First-principles data

Hg2Zn5S5Se2 in R3m, +1.6% biaxial strain in the (0001) plane by DFT-HSE06 -> relative change in the (0001) interplanar spacing -1.058 %
Ti5Al2CN2 in R-3m by MACE-MPA-0 (machine-learned potential) (remark: without LO-TO splitting) -> highest phonon wavenumber at q = 0 (without LO–TO splitting) 590 cm^-1
Pd6Si in No. 123 by DFT (LDA) -> average DOS within approximately ±0.2 eV of the Fermi level 0.607 states/eV per atom
AlZnRh2Fe2Ti2 in No. 115 by PET-OMat-S (machine-learned potential) (remark: without LO-TO splitting) -> highest phonon wavenumber at q = 0 (without LO–TO splitting) 347 cm^-1
Ba2CaRuO6 in I4/m by DFT-PBEsol (remark: not the ground state) -> heat of formation -2.3 eV/atom
SnLi8GeO8 in No. 38 by MACE-MPA-0 (machine-learned potential) -> heat of formation -2.0 eV/atom
CuCo7Nb3Ti in No. 160, -3% strain applied along the [11-20] axis by MACE-MPA-0 (machine-learned potential) -> E_strained − E_unstrained 7.754 meV/atom, uniaxial tensile stress (negative in compression) -6.534 GPa
Mg3Sc2O6 in R3m, on the lattice of Mg3Ga2O6 by DFT-HSE06 -> calculated minimum direct band gap 4.703 eV
K2GeBr6 in No. 87 by HSEsol -> strong-absorption onset (α = 10 μm⁻¹) 2.948 eV, 589 nm reflectivity 11.87 %, refractive index at a wavelength of 589 nm 2.051, absorption index k at 589 nm 0.001, refractive index at a wavelength of 193 nm 2.413, absorption index k at 193 nm 1.078
LiYBaTe3 in No. 63 by TASK -> orientationally averaged effective hole mass (harmonic average) 0.447 m_e
Mg3Sb2O8 in No. 64 by DFT-PBEsol -> heat of formation -2.0 eV/atom
FeWSe4 in P2/c by PET-OMat-S (machine-learned potential) -> lowest optical phonon frequency at Γ (imaginary shown as negative) 68.19 cm^-1
NaAlAg2Cl6 in R3, at 6 GPa by DFT (LDA) -> electron band mass 0.33 m_e
ZrHfPb2F12 in No. 21 by DFT-r2SCAN (remark: doubtful) -> electron band mass 2.06 m_e
Ag2V3TiTa6 in No. 107 by MACE-MPA-0 (machine-learned potential) (remark: doubtful: it relaxed to a cell whose proportions differ from the given one's by over 8%) -> elastic stiffness c44 47.82 GPa, Poisson's ratio (Voigt–Reuss–Hill average) 0.394, isotropic aggregate VP 3.850 km s⁻¹, transverse wave speed cT in a polycrystalline solid 1.612 km s⁻¹, Debye temperature from elastic constants 211.1 K
PdPt4FeP in No. 123 by N12 -> calculated band gap 0.0 eV
Al5Rh4Ti in No. 123 by DFT (LDA) -> V/N 13 Å^3/atom
In3CuLu4 in No. 123 by SG4 -> calculated band gap 0.0 eV
InCuAgY in No. 216 by DFT-r2SCAN -> compression modulus 90 GPa
NiPdFeV in No. 10 by PBEsol+SOC -> magnetic moment per atom 0.6 μB per atom
SnLu2Se in No. 166 by HISS -> lowest optical phonon frequency at Γ (imaginary shown as negative) 85.07 cm^-1
ZrTl6 in Fm-3m by OFR2 (remark: doubtful) -> average DOS within approximately ±0.2 eV of the Fermi level 0.485 states/eV per atom
Co2UGe2 in No. 139 by DFT-PBEsol -> lowest optical phonon frequency at Γ (imaginary shown as negative) 99.73 cm^-1
Ir4Mg3Si in I4/mmm, on the lattice of Ir4Zn3Si by WC -> average DOS within approximately ±0.2 eV of the Fermi level 0.327 states/eV per atom
Ni3Fe7 in No. 12, +2% strain applied along the [001] axis by DFT-PBEsol -> V/N 11 Å^3/atom
CrCo3 in I4/mmm by PBEsol+DMFT -> largest screened d-shell local moment in the paramagnetic phase 0.476 Bohr magnetons, maximum short-time (τ = 0) d-shell moment 2.066 Bohr magnetons, quasiparticle mass enhancement 1.644
CuKH3 in No. 139 by DFT-PBEsol -> V/N 11 Å^3/atom
TiTe3 in No. 123, under biaxial strain of -2% in the (110) plane by DFT-r2SCAN -> V/N 28 Å^3/atom
Al4CuTa5 in No. 123 by SevenNet-l3i5 (machine-learned potential) -> compression modulus 167 GPa
Cs2NbO3F in I4mm by LAK -> orientationally averaged effective hole mass (harmonic average) 1.737 m_e
Au5Co in Cmmm, spins alternating (001) planes by DFT-PBEsol -> V/N 16 Å^3/atom
LiCs2NF6 in No. 225, external pressure of 9 GPa by WC -> electron band mass 1.79 m_e